First-principles data

crystal  space group  theory  permittivity at 633 nm (ε1)  permittivity at 633 nm (ε2)
monoclinic intermetallic Fe3Ni  P2/m  r²SCAN  -5.6  19
Sr2Ag4Zn3  Fmmm  r²SCAN  -15  9.4
Sb(SO4)2  P-3m1  r2SCAN+rVV10  4.9  0.66
HfPdPt2  P4/mmm  r²SCAN  31  39